First-principles data

Ca4AsCl5 (Cmmm) by an independent-particle absorption spectrum (r²SCAN, shifted to HSE06's gap) -> 589 nm birefringence 0.030, refractive index n (λ = 589 nm) 1.98, calculated blueshift of the optical absorption onset from the electronic band gap 0.20 eV
trigonal BNH (P3m1) by HSE06 -> calculated direct band gap 7.54 eV